DFT results

Mg3SbAs (space group P3m1), temperature: 600, bands: hse06, carriers: electrons, doping: 19; strained cells' stresses (r2SCAN+rVV10); longitudinal modulus, as AMSET was given it 72 GPa
GeSi₄O₂S₄ (space group I-4m2); r2SCAN; calculated band gap 2.28 eV
Li₅B₆C₆ (space group P-31m), spin-orbit: if heavy; r2SCAN; resistivity at 300 K of a square wire 8 nm wide in r2SCAN, with any correction for spin-orbit coupling 36.7 μΩ cm
HfZrWC₃ (space group P3m1); PBEsol; volume 11.6 Å³/atom
La2GeI2 (space group R-3m); HSE06; calculated band gap 0.73 eV
cubic arsenic(III) oxide; HSE06; calculated least direct gap 5.47 eV; vs experiment: band gap 4.0 eV (senarmontite type)
Ta₃NbV₆Ge₂ (space group P3m1); r2SCAN; volume 14.9 Å³/atom
LiHfRhSn (space group F-43m); MPB, on r2SCAN+rVV10 with the gap of HSE06; least pitch of two waveguides at 1550 nm 818 nm
GeAs₂Te₄ (space group R-3m); r2SCAN+rVV10; net magnetic moment 0.00 μB/atom
Ni3Pt3Rh4Ir2O18 (space group P3); r2SCAN+U (remark: the magnetic order is undecided); largest atomic moment 1.66 μB; magnetisation 0.22 T; lead of parallel spins over the best other order 0.0 meV per magnetic atom
Ba₂GaO₂N (space group C2/c); r2SCAN; density 6.09 g/cm³; energy above competing phases 59 meV/atom; cohesive energy 4.88 eV/atom
ZnGa₂GeN₄ (space group I-42m), temperature: 300, grain: 20; r2SCAN; lattice thermal conductivity along c at 300 K by the Boltzmann equation in r2SCAN 91.72 W/(m K)
Sr5As4 (space group Cmce), (100) surface; r2SCAN+rVV10; surface energy 0.82 J/m2
In₃BO₃ (space group P6₃/m); r2SCAN+rVV10; formation energy -1.51 eV/atom
2H-barium nickel trioxide (space group P6₃/mmc); r2SCAN+U, harmonic; lowest optical phonon at Γ (negative if imaginary) by r2SCAN+U 32 cm⁻¹; highest phonon at Γ without the LO shift by r2SCAN+U 647 cm⁻¹; lowest phonon among the waves that double the cell (negative if imaginary) by r2SCAN+U -18 cm⁻¹; most imaginary phonon (negative, or 0 if there is none) by r2SCAN+U -21 cm⁻¹; top of the phonon spectrum by r2SCAN+U 668 cm⁻¹
MgHf₂N₂S₂ (space group R-3m); rev-vdW-DF2; calculated band gap 1.59 eV
Gd₃ScO₆ (space group Cmc2₁); derived from displacements and Berry phases for the dielectric response (r2SCAN); mean frequency of the polar vibrations 204 cm⁻¹
Cu₂Ag₆Zn₃Si₂ (space group I-43m); r2SCAN; mean linear thermal expansion at 300 K in the full quasi-harmonic approximation by r2SCAN 24.6 10⁻⁶/K; share of the positive part of the expansion at 300 K that modes with a negative Grüneisen parameter cancel, by r2SCAN 0.00 %; mismatch between 21 × 10⁻⁶/K and the mean linear thermal expansion at 300 K by r2SCAN 0.3 10⁻⁶/K
ternary skutterudite Ge₃Ir₂S₃; r2SCAN+rVV10; shear modulus 88 GPa; Young's modulus 219 GPa
Cs₃InSb₂ (space group C2/m), temperature: 300; r2SCAN; lattice thermal conductivity in its best direction at 300 K by the Boltzmann equation in r2SCAN 0.24 W/(m K); mean lattice thermal conductivity with one isotope of each element at 300 K by the Boltzmann equation in r2SCAN 0.21 W/(m K); share of the heat-carrying phonons' scattering that is by four-phonon collisions at 300 K by the Boltzmann equation in r2SCAN 18.0 %; free path beyond which half of the heat is carried at 300 K by the Boltzmann equation in r2SCAN 8.0 nm; lattice thermal conductivity along a at 300 K by the Boltzmann equation in r2SCAN 0.23 W/(m K); lattice thermal conductivity along b at 300 K by the Boltzmann equation in r2SCAN 0.24 W/(m K)
magnesium fluorotitanate (MgTiF₆) (space group R-3); r2SCAN; net magnetic moment 0.00 μB/atom
MgSi₃C₂N₂ (space group Pmn2₁); r2SCAN; bulk modulus 211 GPa
Zr₂SnO₂ (space group I4/mmm); r2SCAN; density 6.93 g/cm³; energy above competing phases 136 meV/atom; cohesive energy 6.41 eV/atom; states at Fermi level 0.43 per eV per atom
aluminium diboride (AlB₂) (space group I4₁/amd); r2SCAN; volume 8.3 Å³/atom
BC₂P (space group I-42d); r2SCAN; net magnetic moment 0.00 μB/atom
chalcopyrite BeCN₂ (space group I-42d); r2SCAN; density 3.34 g/cm³; energy above competing phases 130 meV/atom; cohesive energy 5.71 eV/atom
V₃MoN₄(1 0 1) slab (space group Fmm2); r2SCAN; surface energy 2.91 J/m2
Si₄TeO₁₁(01-12) slab (space group R-3c); r2SCAN; work function 7.55 eV
delafossite copper(I) aluminate (space group R-3m); r2SCAN; mean linear thermal expansion at 300 K in the full quasi-harmonic approximation by r2SCAN 6.6 10⁻⁶/K; share of the positive part of the expansion at 300 K that modes with a negative Grüneisen parameter cancel, by r2SCAN 0.00 %; ratio of the lattice thermal conductivity to the linear expansion at 300 K in r2SCAN 9.58 MW/m; vs experiment: linear thermal expansion coefficient 11.2 10⁻⁶/K (delafossite, along a, 298 to 1273 K)
Bi₈Fe₅Cr₃O₂₄ (space group P1); a switching path (energies and Berry phases in r2SCAN+U); ideal switching field 20.0 MV/cm
Li5Cu(PO4)2 (space group P21/m); r2SCAN+U; shear modulus 42 GPa; Young's modulus 107 GPa
VNiH₃ (space group Cmcm); r2SCAN; formation energy -0.12 eV/atom